compound & symmetry & case & theory & remark & result \\
\hline
MgZnS2 & P-4m2 & interstitial S, in the growth that favours it most & r2SCAN with HSE06 band edges & - & formation energy in the -2 charge state with the Fermi level at the valence band maximum 7.99 eV \\
1T-ZrS$_2$ & - & Nb on the Zr site, in the growth regime where the defect forms most readily & r2SCAN+rVV10 with HSE06 band edges & - & formation energy in the +1 charge state with the Fermi level at the valence band maximum -0.28 eV; formation energy in the 0 charge state with the Fermi level at the valence band maximum 0.72 eV; formation energy in the -1 charge state with the Fermi level at the valence band maximum 2.16 eV \\
alpha-Si$_3$N$_4$ & P31c, no. 159 & Na interstitial, in the growth regime where the defect forms most readily & r2SCAN with HSE06 band edges & further charges may be stable & formation energy in the +1 charge state with the Fermi level at the valence band maximum -2.80 eV \\
CsSbPo$_2$ & P2$_1$/c, no. 14 & vacancy on the Cs sublattice, in the growth regime where the defect forms most readily & r2SCAN+rVV10 with HSE06 band edges & - & formation energy in the +1 charge state with the Fermi level at the valence band maximum 0.65 eV; formation energy in the -1 charge state with the Fermi level at the valence band maximum 1.39 eV \\
BeZnSi$_2$P$_4$ & I$\bar{4}$, no. 82 & As on the Si site, Wyckoff position 2d (0, 0.5, 0.75), growth conditions most favorable for the defect & r2SCAN with HSE06 band edges & - & formation energy in the +1 charge state with the Fermi level at the valence band maximum -0.05 eV; formation energy in the 0 charge state with the Fermi level at the valence band maximum 1.52 eV; formation energy in the -1 charge state with the Fermi level at the valence band maximum 3.50 eV \\
Ga$_2$Al$_2$As$_2$O$_9$ & Pbam, no. 55 & Si on the Al site, in the growth regime where the defect forms most readily & r2SCAN with HSE06 band edges & further charges may be stable & formation energy in the +1 charge state with the Fermi level at the valence band maximum -1.18 eV \\
T2-MgAl$_2$C$_2$ & - & Sc on the Mg site, in the growth regime where the defect forms most readily & r2SCAN with HSE06 band edges & further charges may be stable & formation energy in the +1 charge state with the Fermi level at the valence band maximum -0.66 eV; formation energy in the 0 charge state with the Fermi level at the valence band maximum 1.18 eV; formation energy in the -1 charge state with the Fermi level at the valence band maximum 4.12 eV \\
Sr2Bi2O5 & P21/m & interstitial H, in the growth that favours it most & r2SCAN with HSE06 band edges & - & formation energy in the +1 charge state with the Fermi level at the valence band maximum -1.13 eV; formation energy in the -1 charge state with the Fermi level at the valence band maximum 4.10 eV \\
MgGeP2 & I-42d & interstitial H, in the growth that favours it most & r2SCAN with HSE06 band edges & - & formation energy in the +1 charge state with the Fermi level at the valence band maximum 0.45 eV; formation energy in the 0 charge state with the Fermi level at the valence band maximum 2.22 eV; formation energy in the -1 charge state with the Fermi level at the valence band maximum 3.44 eV \\
BaMgAsF & P4/nmm & O on F's site, in the growth that favours it most & r2SCAN with HSE06 band edges & - & formation energy in the 0 charge state with the Fermi level at the valence band maximum 2.42 eV; formation energy in the -1 charge state with the Fermi level at the valence band maximum 2.51 eV \\
h-BN & P63/mmc & B vacancy, in the growth that favours it most & r2SCAN+rVV10 with HSE06 band edges & The perfect crystal gains by a distortion that a defect or a carrier set off in another calculation, so it is probably unstable at 0 K, and these numbers are for the undistorted form & formation energy in the -3 charge state with the Fermi level at the valence band maximum 19.91 eV \\
CdBeS$_2$ & Pna2$_1$, no. 33 & Cd on the S site, 4a (0.05, 0.6, 0.66), allowed μ$_i$ giving the lowest defect ΔH$_f$ & r2SCAN with HSE06 band edges & further charges may be stable & formation energy in the +2 charge state with the Fermi level at the valence band maximum -1.06 eV; formation energy in the +1 charge state with the Fermi level at the valence band maximum 1.10 eV; formation energy in the 0 charge state with the Fermi level at the valence band maximum 3.65 eV; formation energy in the -1 charge state with the Fermi level at the valence band maximum 6.83 eV; formation energy in the -2 charge state with the Fermi level at the valence band maximum 10.54 eV; formation energy in the -3 charge state with the Fermi level at the valence band maximum 14.63 eV \\